Simulation summary

- PtPb4 (space group P4/nbm), at 3 GPa: DFT-PBE (remark: doubtful: the k-mesh, or the interpolation on it, may be too coarse) electronic density of states near the Fermi level (within about 0.2 eV) 0.478 states/eV per atom